DFT results

With LC-ωPBE, we obtain for SnPb2MgSe2S2 (No. 10) (remark: doubtful: the cell and its end members may not have kept one structure) a mixing energy relative to MgPb2SnS4 and MgPb2SnSe4 in the P2/m structure of 20.24 meV/atom.